Simulation summary

HISS gives tetragonal Fe3CoPt4(110) surface (P4/mmm) (3.8 Å film) (remark: doubtful: the cells may be in different spin or electronic states, so their differences needn't come from the stated change) a density of states within about 0.2 eV of the Fermi energy of 0.264 states/eV per atom, a spin polarization around the Fermi energy of -34.66 % and a maximum atom-resolved spin moment of 3.656 μB.

GGA-PBEsol gives tetragonal V5Mo3(110) surface (P4/mmm) (10.7 Å film) a density of states within about 0.2 eV of the Fermi energy of 0.985 states/eV per atom.

r²SCAN predicts that the (10-10) surface of LaMn3Ge2 (P63/mmc) (10.5 Å film) (remark: doubtful: the cell isn't fully relaxed) has a density of states within about 0.2 eV of the Fermi energy of 0.597 states/eV per atom, a spin polarization around the Fermi energy of -18.60 % and a maximum atom-resolved spin moment of 4.360 μB.

v2-sregTM gives a slab cut parallel to the (100) plane of NbPd (about 9 Å thick (on the ordered crystal's own axes)) a density of states within about 0.2 eV of the Fermi energy of 1.024 states/eV per atom.